Simulation summary

At the r2SCAN level, cubic ZrO2 (Fm-3m) shows a magnetic moment per atom of 0.00 Bohr magnetons per atom. At the r2SCAN level, InF₃ (R3̄c, No. 167) shows a magnetic moment per atom of 0.00 Bohr magnetons per atom. At the r2SCAN level, Cu₆ZnSi (P6̄m2, No. 187) shows a magnetic moment per atom of 0.00 Bohr magnetons per atom. At the HSE06+D3 level, Bi₂Ge₂Se₅ (P3̄m1, No. 164) shows a magnetic moment per atom of 0.00 Bohr magnetons per atom. At the r2SCAN level, Ba2TeCl2 (P-3m1) shows a magnetic moment per atom of 0.00 Bohr magnetons per atom. At the r2SCAN level, HfW3N4 (Pm-3m) shows a magnetic moment per atom of 0.00 Bohr magnetons per atom. According to r2SCAN, Th₂Tc₂C₃ (C2/m, No. 12) has a magnetic moment per atom of 0.00 Bohr magnetons per atom. According to r2SCAN+rVV10, Rb₂TeS₄ (C2, No. 5) has a magnetic moment per atom of 0.00 Bohr magnetons per atom. At the r2SCAN level, Sc₃CO₂ (C2/m, No. 12) shows a magnetic moment per atom of 0.00 Bohr magnetons per atom. At the r2SCAN level, NiAs-type CrSe shows a magnetic moment per atom of 2.00 Bohr magnetons per atom. According to r2SCAN, Fe8Ga (I4/mmm) has a magnetic moment per atom of 2.32 Bohr magnetons per atom. According to r2SCAN, CsCl-type TiFe has a magnetic moment per atom of 0.00 Bohr magnetons per atom.